PET-MAD-S 1.6+D3(BJ) (machine-learned potential) gives Au2TiF6 (P-31m) a formation energy of -2.3 eV/atom.
PET-OMat-S (machine-learned potential) gives ordered Cd$_{0.25}$Mg$_{0.75}$S$_{0.75}$Te$_{0.25}$ (R3m) a formation energy of -1.1 eV/atom.
PET-OMat-S (machine-learned potential) gives ordered Zn$_{0.5}$Cd$_{0.5}$S$_{0.5}$Se$_{0.25}$Te$_{0.25}$ (Aem2) a shear modulus (Hill average) of 20.62 GPa, a Young's modulus (Hill average) of 54.37 GPa, a highest zone-centre vibration of the computed cell of 269.2 cm⁻¹, an energy relative to the C2 order of 6.300 meV/atom, a Poisson's ratio (Hill average) of 0.318 and a longitudinal speed of sound in a polycrystal of 3.947 km/s.
rVV10 predicts that C$_{3}$S$_{8}$ (P$\bar{1}$) (at 3 gigapascals) (remark: without LO-TO splitting) has a highest zone-center phonon of 1405 cm-1.
LDA (VWN) predicts that Zr$_{2}$RuGe$_{2}$ (P4/mbm) has a density of states within about 0.2 eV of the Fermi level of 0.343 states/eV per atom.
HSEsol predicts that BiNi$_{2}$GaO$_{6}$ (R3) (ε$_{biax}$ = -1.2% in the (11$\bar{2}$0) plane) has a largest spin moment on one atom of 1.671 μB, an energy relative to the unstrained cell of 2.544 meV/atom and a mean in-plane stress, positive in tension of -3.420 GPa.
PBEsol predicts that YInMn$_{2}$O$_{7}$ (Imma) (remark: without LO-TO splitting) has a highest zone-center phonon of 714 cm-1.
r2SCAN predicts that HfTi2PdNi3Sb4 (Pm) has an elastic Debye temperature of 292.8 K.